DFT results

| compound | space group | theory | remark | mixing energy relative to LaAgF4 and ScAgF4 in the P4/mmm structure [meV/atom] |
|---|---|---|---|---|
| LaScAg2F8 | I4/mmm | BLYP | doubtful: the cell and its end members may not have kept one structure | 12.49 |